| compound | space group | system | theory | remark | result |
|---|---|---|---|---|---|
| FePt2Ni | Cmmm | +2% biaxial strain in the (001) plane, other dimensions held | PBEsol | - | D(E) averaged from about 0.4 eV below to about 0.4 eV above EF 1.219 states/eV per atom; largest local spin magnetic moment μ_spin 3.016 Bohr magnetons; average of the two in-plane principal stresses (tension taken as positive) 9.972 GPa |
| InBNP | P3m1 | -0.8% biaxial strain in the (0001) plane | PBEsol | without LO-TO splitting | top zone-centre optical mode 933 1/cm |
| Al3P2As | Cm | - | PBEsol | doubtful | electron band mass 0.31 mₑ |
| TaReSe3Te | P3m1 | - | LDA | - | D(E) averaged from about 0.2 eV below to about 0.2 eV above EF 0.833 states/eV per atom |